Computed values

hexagonal Ag3 Ca1 Si2 (P6/mmm, #191) / BEEF-vdW (remark: doubtful: it includes the strain energy of another functional's geometry) / energy of formation: 0.1 eV/atom
K2RbIrH6 (Fm-3m) / r2SCAN meta-GGA / energy of formation: -0.4 eV/atom
hexagonal Ni2 W1 (P6/mmm, #191) / GGA-PBEsol / energy of formation: -0.1 eV/atom
trigonal Ag3 Au1 Sn2 (P-3m1, #164) / PET-OMat-S (machine-learned potential) / energy of formation: 0.0 eV/atom
Ti2NbAl3 (Cmmm) / GGA-PBEsol / energy of formation: -0.4 eV/atom
orthorhombic C2 Ta2 Ti1 (Immm, #71) / r2SCAN+rVV10 / energy of formation: -0.8 eV/atom
tetragonal Au2 Si1 Te4 Zn1 (I-42m, #121) / rev-vdW-DF2 / energy of formation: 0.0 eV/atom
CdZn5S3Te3 (P3m1) / vdW-DF3-opt1 / energy of formation: -0.5 eV/atom
orthorhombic As3 Ga2 In2 Sb1 (Fmm2, #42) / MACE-MPA-0 (machine-learned potential) / energy of formation: -0.2 eV/atom
thortveitite-type Sc₂Si₂O₇ / GGA-PBEsol / energy of formation: -3.3 eV/atom
tetragonal Al1 Hf1 In2 (I-4m2, #119) / DFT-LDA / energy of formation: -0.2 eV/atom
Sc6Bi3SbTe2 (C2) / PET-OMat-S (machine-learned potential) / energy of formation: -0.9 eV/atom
trigonal Cu1 La1 Mg1 P2 (P3m1, #156) / r2SCAN meta-GGA / energy of formation: -1.1 eV/atom
Sr2HgP2 (I4/mmm) / HSE06 hybrid DFT / energy of formation: -0.9 eV/atom
tetragonal Co1 Cu8 (I4/mmm, #139) / PET-OMat-S (machine-learned potential) / energy of formation: 0.1 eV/atom
Y2TiNbGe2 (P-4m2) / HSE06 hybrid DFT / energy of formation: -0.8 eV/atom
orthorhombic Mo2 Si4 Ti1 W1 (Pmm2, #25) / MACE-MPA-0 (machine-learned potential) (remark: doubtful: it relaxed to a cell whose proportions differ from the given one's by over 8%) / energy of formation: -0.3 eV/atom
trigonal Ag2 Mg1 Pd3 (P-3m1, #164) / SCAN (remark: doubtful: it includes the strain energy of another functional's geometry) / energy of formation: -0.3 eV/atom
cubic Cu1 Mo2 Ru1 (Fm-3m, #225) / HSE06 hybrid DFT / energy of formation: 0.5 eV/atom
monoclinic La1 Sb1 Se1 Y1 (P2/m, #10) / MS-PBEl / energy of formation: -1.6 eV/atom
HfTaGaC (P-3m1) / MACE-MPA-0 (machine-learned potential) / energy of formation: -0.7 eV/atom
orthorhombic As2 Ga1 In2 P1 (Imm2, #44) / GGA-PBEsol / energy of formation: -0.2 eV/atom
monoclinic Cd1 Hg2 Mn1 S4 (Cm, #8) / HSE06 hybrid DFT (remark: not the ground state) / energy of formation: -0.6 eV/atom
Al4P3As (R-3m) / PET-OMAD-S (machine-learned potential) / energy of formation: -0.3 eV/atom
tetragonal Ga6 Mg1 Ti1 (P4/mmm, #123) / N12 / energy of formation: -0.3 eV/atom
NiSiP (F-43m) / HSE06 hybrid DFT (remark: doubtful: it includes the strain energy of another functional's geometry) / energy of formation: -0.1 eV/atom
Al2CO (R-3m) / r2SCAN+rVV10 / energy of formation: -1.5 eV/atom
tetragonal Al3 Fe2 Mn1 (P4/mmm, #123) / SOGGA / energy of formation: -0.3 eV/atom
trigonal C4 Hf2 Si1 Ti1 (P3m1, #156) / GGA-PBEsol / energy of formation: -0.1 eV/atom
hexagonal C2 Mo1 Sc1 (P6₃/mmc, #194) / SG4 / energy of formation: -0.4 eV/atom
BaCaCdAg (Amm2) / PET-OMAD-S (machine-learned potential) / energy of formation: -0.2 eV/atom
delta-AuSn (P6₃/mmc, #194) / PET-OMat-S (machine-learned potential) / energy of formation: -0.2 eV/atom; vs measured: formation enthalpy = -30.5 kJ/mol (hexagonal, 298 K)